Computed values

In4SSeTe4 (space group Pm) was studied in LDA, where its volume equals 27.0 Å³ per atom.
Within PET-OMat-S (machine-learned potential), ScPdAs (space group F-43m) is found to have a volume of 19.3 Å³ per atom.
tetragonal Fr$_{2}$NaScBr$_{2}$Cl$_{4}$ (space group No. 139) was studied in r²SCAN, where its volume equals 31.6 Å³ per atom.
cubic CaGeF$_{6}$ (space group No. 225) (at 4 GPa) was studied in SevenNet-l3i5 (machine-learned potential), where its volume equals 16.3 Å³ per atom.